Simulation summary

Within r2SCAN, a Ga atom (bonded to 4 O; 3.14 Å from the defect) at an O vacancy (charge +2; the missing O was bonded to 3 Ga; nearest metals Ga at 2.1 Å, Ga at 2.5 Å, Ga at 2.8 Å, Ga at 3.1 Å and Ga at 3.2 Å) in indium gallium oxide (amorphous, 1 In per 5 Ga) (remark: such values missed their lab check; a learned potential made the glass) is found to have a C_Q(⁷¹Ga) of -24.9 MHz and an electric-field-gradient (EFG) asymmetry η of 0.11.